r²SCAN with half a core hole gives the mean spectrum of 8 random O atoms in amorphous In-Ga-Zn oxide (In:Ga:Zn = 5:1:6) (defect-free, quenched sample 6, 1 eV broadening, energy scale calibrated to ZnO's measured peak) (remark: not checked against measurements; a learned potential made the glass) an O K-edge σ$_{abs}$ at peak 1 of 2 of 0.93 Mb and an O K-edge XAS peak cross-section (peak 2 of 2) of 0.95 Mb.
ωB97X-D3(BJ) gives the homogeneous gas-phase protolytic reaction between SiHCl$_3$ and CH$_3$C(O)OH producing SiCl$_3$OC(CH$_3$)(O) and H$_2$ a r_Si–O (new bond in product 1) of 1.65 Å, a MBO of the newly formed Si–O bond in product 1 of 1.18, a net atomic charge of Si in the first product by Hirshfeld partitioning of 0.41 e, a newly formed H–H bond length in the second product of 0.76 Å and a Mayer bond order (MBO) of the H–H bond formed in the second product of 1.00.
HSE06 on r²SCAN geometries predicts that an O atom (bonded to 3 In and 1 Zn at 1.96 to 2.59 Å) in amorphous ternary oxide containing indium and zinc in a mole ratio of 1 to 2 (melt-quench model no. 4, without defects) (remark: such values missed their lab check; a learned potential made the glass) has a nuclear quadrupole coupling constant C_Q of ¹⁷O of 2.51 MHz.
ωB97M-V//ωB97X-D3(BJ) predicts that the reactant complex of the gas-phase abstraction ZrF4 + GeH3 → ZrF3 + GeH3F (doublet) (remark: not checked against measurements) has a relative enthalpy at 298 K (vs. separated reactants) of -9.0 kJ mol⁻¹.
DFT-HSE06 gives a Ru atom occupying a Ga lattice site in gallium(III) nitride (charge -1, spin 2, about Cs symmetry, nucleus: N with 3 Ga at 1.90 Å and 1 Ru at 2.13 Å, 2.13 Å from the atom with the most spin) (remark: the ground state is unsure) an isotropic part of the nitrogen-14 hyperfine tensor of 3.98 MHz, a dipolar hyperfine coupling T of ¹⁴N (A∥ = A$_{iso}$ + 2T) of 0.64 MHz, a ¹⁴N nuclear quadrupole coupling constant of -0.98 MHz, a nuclear quadrupole coupling asymmetry η of 0.45, a Voronoi spin population of the atom of 0.155 electrons and an integrated s spin density inside the atomic PAW sphere of 0.006 electrons.
G0W0@ωB97X-D3(BJ)//ωB97X-D3(BJ) predicts that gaseous c-C4H8 (name: cyclobutane) has an ionization energy of occupied level 1, counted from the highest, degenerate levels grouped of 11.2 eV, an ionization energy of occupied level 2, counted from the highest, degenerate levels grouped of 11.8 eV, an ionization energy of occupied level 3, counted from the highest, degenerate levels grouped of 12.5 eV, an ionization energy of occupied level 4, counted from the highest, degenerate levels grouped of 13.8 eV, an ionization energy of occupied level 5, counted from the highest, degenerate levels grouped of 16.3 eV and an ionization energy of occupied level 6, counted from the highest, degenerate levels grouped of 16.5 eV.
DD-r²SCAN predicts that the Al–N complex (Al$_{\mathrm{Y}}$–N$_{\mathrm{O}}$) in cubic yttrium(III) oxide [Ia-3] (energetically preferred configuration in each charge state) (remark: not checked against measurements) has a (2+/0) charge transition level above the VBM of 2.87 eV, a shift per unit pressure of the (+2/0) defect level measured from the valence band edge, E$_T$ − E$_V$ of -19 meV/GPa and a pressure coefficient of the depth of the (+2/0) charge transition level below the conduction band edge of 48 meV/GPa.
ωB97X-D3(BJ) predicts that the reaction YCl$_3$(g) + SiH$_3$N(CH$_3$)$_2$(g) → Y(N(CH$_3$)$_2$)Cl$_2$(g) + SiH$_3$Cl(g) (ligand exchange) has a r_Y–N (new bond in product 1) of 2.09 Å, a MBO of the newly formed Y–N bond in product 1 of 1.00, a net atomic charge of Y in the first product by Hirshfeld partitioning of 0.85 e, a new Si–Cl bond length in the second product of 2.05 Å, a MBO(Si–Cl) for the new bond in the second product of 1.13 and a Si Hirshfeld charge (product 2) of 0.34 e.